Computed values

Calculations on N2H4 adsorbed on the Ir(111) surface with 1.2 preadsorbed EtCp ligands per nm² (simulation cell of 1.61 nm² in the surface plane) with rev-vdW-DF2 yield a shortest N-Ir distance (adsorbate N, surface Ir) of 2.14 Å, a d_N–H of the adsorbed species of 1.03 Å and a d(N–N) in the adsorbate of 1.45 Å.